Simulation summary

formula  space group  system  functional  remark  result
double perovskite Cs2AgInF6  Fm-3m  -  GGA-PBEsol  -  volume 18 A^3/atom
cubic perovskite PbZrO3  -  -  LAK  without LO-TO splitting  highest optical phonon frequency at Γ 524 cm⁻¹
Be4TeO7  F-43m, #216  (111)-plane biaxial strain: -1.5%  GGA-PBEsol  -  conduction-band effective mass 0.32 m0
ordered Cd0.2Hg0.4Zn0.4S  Imm2, #44  -  PET-MAD-S 1.6 (machine-learned potential)  -  volume 23 A^3/atom
ordered Cd0.5Zn0.5Te  P-4m2, #115  (001)-plane biaxial strain: -3%  bond-order (force field)  -  energy relative to the unstrained structure 8.740 meV per atom; direction-averaged in-plane stress σip (positive for tension) -1.570 GPa
GeSb2Se4  -  two-dimensional crystal  GGA-PBEsol  doubtful  conduction band minimum below the vacuum level 4.8 eV
Bi2S3  -  sheet, +1.2% biaxial strain in its plane  rSCAN  -  theoretical bandgap energy 1.2 eV
ordered Sn2.5Ge0.5C2  R3m, #160  15 GPa  GGA-PBEsol  -  volume 16 A^3/atom
GeSi5  I-4m2  -1.5% biaxial strain in the (110) plane  GGA-PBEsol  without LO-TO splitting  highest optical phonon frequency at Γ 507 cm⁻¹
B20 NiSi  P2_13, #198  -  GGA-PBEsol  -  mean density of states in a window of roughly ±0.2 eV centred on EF 0.348 states/eV per atom
LaMnCo  Imma, #74  -  PET-OMat-S (machine-learned potential)  without LO-TO splitting  highest optical phonon frequency at Γ 188 cm⁻¹
ordered Ga2P0.5Sb0.5Bi  I-42m, #121  uniaxial [001] strain of +1.5%  GGA-PBEsol  -  theoretical bandgap energy 0.0 eV